* Nb₂CN(101̄0) surface (P3̄m1, #164), 5.2 Å thick film: DFT-PBE (remark: doubtful: it includes the strain energy of another functional's geometry) surface energy 2.17 J/m²
* C40 NbSi2 (P6422), (0001) surface, 6.6 Å film: MACE-MPA-0 (machine-learned potential) surface energy 1.93 J/m²
* ScTaB₂(100) surface (Pmn2₁, #31), 6.3 Å thick film: PET-OMAD-S (machine-learned potential) surface energy 2.96 J/m²
* TiWO₄(100) surface (I4̄m2, #119), 5.8 Å thick film: DFT-PBEsol surface energy 1.47 J/m²
* C54 TiSi2 (Fddd), (001) surface, 8.6 Å film: DFT (r2SCAN) (remark: doubtful: it includes the strain energy of another functional's geometry) surface energy 2.04 J/m²
* zinc-blende BP (F-43m), (110) surface, 11.3 Å film: PBEsol+D3(BJ) surface energy 2.68 J/m²
* ZrTa₄C₅(010) surface (Immm, #71), 6.8 Å thick film: MACE-MPA-0 (machine-learned potential) surface energy 2.00 J/m²
* ordered Hf₀.₅Ti₀.₅O₂(010) surface (P2₁2₁2, #18), 10.2 Å thick film: MACE-MPA-0 (machine-learned potential) surface energy 1.01 J/m²